Calculated properties

Formula & Symmetry & Theory & Enthalpy of formation [eV per atom] \\
\hline
monoclinic Ti$_3$WSi$_3$Ge & No. 6 & DFT-LDA & -0.4 \\